Ge1 O6 Ta2 in P1 by r2SCANh => volume 14.1 Å³/atom
LaDyAl2O6 in Pmn21 by SCAN => formation energy -3.65 eV/atom
In1 Se1 in P-3m1 by r2SCAN+rVV10 => formation energy -0.65 eV/atom [measured: In1 Se1 (phase not stated): formation enthalpy -118 kJ/mol (powder, 298.15 K, uncertainty 13 kJ/mol, auxiliary data not documented, oxygen combustion calorimetry)]
Al2 Be2 La4 O11 in C2, (100) slab by DFT (r2SCAN) => surface energy 1.21 J/m2
Cu3 Sb2 Sn2 in P-3m1 by DFT (r2SCAN) => volume 20.5 Å³/atom
Al5 Cu4 O18 Si4 in Pm by r2SCAN+U+rVV10 => volume 10.7 Å³/atom
beta-AuSe, start: HSE06 by G0W0@HSE06 => least direct gap by G0W0 from HSE06 1.51 eV, excess of the least direct gap over the band gap by G0W0 from HSE06 1.09 eV
CaRh in Pm-3m by DFT (r2SCAN) => formation energy -0.27 eV/atom